First-principles data

LAK gives a neutral Sn vacancy (site 3 of 6) in Sn3GeSi2 in Cm (36-atom cell, from the pure elements) (remark: doubtful: it includes the strain energy of another functional's geometry) a defect formation enthalpy ΔHf of 1.7 eV. r2SCAN+rVV10 gives the neutral Cu self-interstitial in LaCu2Ga3 in P6/mmm (pure-element reservoirs, 36-atom supercell) (remark: doubtful: it includes the strain energy of another functional's geometry) a defect formation enthalpy ΔHf of 2.1 eV. HSE06 hybrid DFT predicts that a neutral Ga-site vacancy (site 1 of 2) in RaGa2SiSe6 in P1 (pure-element reservoirs, 30-atom supercell) (remark: doubtful: it includes the strain energy of another functional's geometry) has a defect formation enthalpy ΔHf of 3.8 eV. PET-OMat-S (machine-learned potential) gives a neutral Ta-site vacancy in MgTa2N4 in Cmcm (pure-element reservoirs, 42-atom supercell) a defect formation enthalpy ΔHf of 10.6 eV. r2SCAN+rVV10 predicts that a neutral Sb-site vacancy in Cs2TiSb2 in Ibam (pure-element reservoirs, 30-atom supercell) (remark: doubtful: it includes the strain energy of another functional's geometry) has a defect formation enthalpy ΔHf of 2.8 eV. DFT (PBEsol) gives a neutral Sn vacancy (site 3 of 3) in Sn3Ge7 in Imm2 (30-atom cell, Sn-rich) a defect formation enthalpy ΔHf of 2.2 eV. DFT (PBEsol) predicts that a neutral interstitial C atom in Y8PSe4S3 in R-3m (pure-element reservoirs, 32-atom supercell) has a defect formation enthalpy ΔHf of 2.6 eV. r2SCAN+D3(BJ) predicts that a neutral S vacancy (site 1 of 6) in HfSnPtS6 in P3m1 (36-atom cell, from the pure elements) has a defect formation enthalpy ΔHf of 2.5 eV. MS0 predicts that a neutral Zn-site vacancy (next to 3 S and 1 Te) in HgZn3STe3 in P3m1 (pure-element reservoirs, 32-atom supercell) (remark: doubtful: it includes the strain energy of another functional's geometry) has a defect formation enthalpy ΔHf of 1.7 eV. r2SCAN meta-GGA predicts that a neutral Ge antisite on the Sc site in La2Sc2Ge2N in I4/mmm (pure-element reservoirs, 35-atom supercell) has a defect formation enthalpy ΔHf of 3.3 eV. DFT (PBEsol) predicts that a neutral In-on-Al antisite in In2AlP3 in C2221 (24-atom cell, from the pure elements) has a defect formation enthalpy ΔHf of 0.8 eV. MACE-MPA-0 (machine-learned potential) gives a neutral La vacancy (next to 4 As and 2 Se) in La4As3Se in P2/c (32-atom cell, from the pure elements) a defect formation enthalpy ΔHf of 4.2 eV. DFT-LDA predicts that a neutral Po-site vacancy in ZnPo in F-43m (32-site supercell, μ_Zn at the Zn-rich limit) (remark: doubtful) has a defect formation enthalpy ΔHf of 2.4 eV. MACE-MPA-0 (machine-learned potential) predicts that a neutral Zn-site vacancy (site 1 of 2) in CdHg4Zn3Te8 in Cmm2 (pure-element reservoirs, 32-atom supercell) has a defect formation enthalpy ΔHf of 1.2 eV. r2SCAN+rVV10 gives the neutral C self-interstitial in Hf6NbC7 in R-3m (pure-element reservoirs, 42-atom supercell) a defect formation enthalpy ΔHf of 4.1 eV. MACE-MPA-0 (machine-learned potential) predicts that a neutral interstitial O atom in Sn2S3Te in P1 (pure-element reservoirs, 24-atom supercell) (remark: doubtful: it includes the strain energy of another functional's geometry) has a defect formation enthalpy ΔHf of -0.9 eV. DFT (PBEsol) gives a neutral Sb-on-S antisite (3-fold site) in a sheet of Sb2S3 (30-atom cell, Sb-rich) a defect formation enthalpy ΔHf of 1.3 eV. DFT (PBEsol) gives the neutral Pd self-interstitial in Pd6S in P-31c (42-site supercell, μ_Pd at the Pd-rich limit) a defect formation enthalpy ΔHf of 3.1 eV. r2SCAN meta-GGA predicts that a neutral Ca-site vacancy in Ca3Sn in P6_3/m (24-site supercell, μ_Ca at the Ca-rich limit) has a defect formation enthalpy ΔHf of 0.5 eV. PET-OMAD-S (machine-learned potential) gives a neutral vanadium-site vacancy (next to 4 Mo and 4 V) in V3Mo in Fm-3m (32-site supercell, μ_V at the V-rich limit) a defect formation enthalpy ΔHf of 2.8 eV. DFT (PBEsol) predicts that a neutral Sr-site vacancy in SrNi2Sb2 in P4/nmm (pure-element reservoirs, 30-atom supercell) has a defect formation enthalpy ΔHf of 3.5 eV. DFT (PBEsol) predicts that a neutral Co antisite on the Hf site in YHfCo4 in F-43m (pure-element reservoirs, 24-atom supercell) has a defect formation enthalpy ΔHf of 1.5 eV. PET-MAD-S 1.6 (machine-learned potential) gives a neutral As antisite on the Hg site in HgSnAs2 in I-42d (pure-element reservoirs, 32-atom supercell) a defect formation enthalpy ΔHf of 1.1 eV. HSE06 hybrid DFT predicts that a neutral Al antisite on the Zr site in Zr3IrRhNiAl3 in P3 (pure-element reservoirs, 27-atom supercell) (remark: doubtful: it includes the strain energy of another functional's geometry) has a defect formation enthalpy ΔHf of 1.1 eV. PET-OMat-S+D3(BJ) (machine-learned potential) predicts that a neutral Se vacancy in K2Li2SeTe in P4mm (48-atom cell, from the pure elements) has a defect formation enthalpy ΔHf of 4.5 eV. r2SCAN meta-GGA predicts that a neutral Ir vacancy (site 2 of 3) in FeIr5 in Cmmm (48-atom cell, Ir-rich) has a defect formation enthalpy ΔHf of 2.0 eV. HSE06 hybrid DFT predicts that a neutral Mg-site vacancy in MgCoB in P4/nmm (pure-element reservoirs, 24-atom supercell) (remark: doubtful: it includes the strain energy of another functional's geometry) has a defect formation enthalpy ΔHf of 1.9 eV. r2SCAN+SOC gives a neutral Ga vacancy (site 3 of 3) in Y2Pt3ZnGa4 in P-4m2 (30-atom cell, from the pure elements) (remark: doubtful: it includes the strain energy of another functional's geometry) a defect formation enthalpy ΔHf of 1.7 eV. DFT (PBEsol) gives a neutral Rh-site vacancy in Y3Rh2AuZn3 in P31m (pure-element reservoirs, 27-atom supercell) a defect formation enthalpy ΔHf of 1.7 eV. r2SCAN meta-GGA gives a neutral La vacancy in LaZn3N3 in P63/mmc (42-atom cell, from the pure elements) a defect formation enthalpy ΔHf of 6.9 eV. SevenNet-l3i5 (machine-learned potential) gives a neutral Mo antisite on the Te site (site 4 of 4) in TiMo3Te8 in Pmm2 (pure-element reservoirs, 24-atom supercell) (remark: doubtful: it includes the strain energy of another functional's geometry) a defect formation enthalpy ΔHf of 3.0 eV. r2SCAN meta-GGA predicts that the neutral Sb self-interstitial in K2Pb2AsSb in P3m1 (pure-element reservoirs, 24-atom supercell) has a defect formation enthalpy ΔHf of 1.9 eV.